Calculated properties

With r2SCAN meta-GGA, we obtain for the (10-14) surface of CaLaAlGeO6 (R3) a specific surface energy of 1.50 J m-2.
With r2SCAN meta-GGA, we obtain for the (10-10) face of rhombohedral aluminium trifluoride a specific surface energy of 1.09 J m-2.
With DFT (PBEsol), we obtain for the (112) face of Ta35WN18 (Cm) a specific surface energy of 3.23 J m-2.
With r2SCAN meta-GGA, we obtain for the (001) face of TiTa2Nb2Ni14Te (I-4m2) (NM calculation) a specific surface energy of 0.06 J m-2.